First-principles data

When Pd4CuInP (P4/mmm) is calculated with DFT-r2SCAN, the interband ε2 at 0.5 eV is 31, the interband ε2 at 0.75 eV is 42, the interband ε2 at 1 eV is 32, the interband ε2 at 1.25 eV is 27, the interband ε2 at 1.5 eV is 21 and the interband ε2 at 2 eV is 19.

We ran DFT-r2SCAN on the Mössbauer signal from 99Ru nuclei in orthorhombic RuIrGe2 (Pmc2_1, #26) and found that its isomer shift (IS) at the Ru site relative to Ru metal is -0.58 mm/s, its Ru Mössbauer quadrupole coupling constant e²qQ is 0.41 mm/s, its ruthenium electric field gradient (Vzz) is 5.23 ×10²¹ V/m² and its asymmetry parameter η of the Ru EFG tensor is 0.82.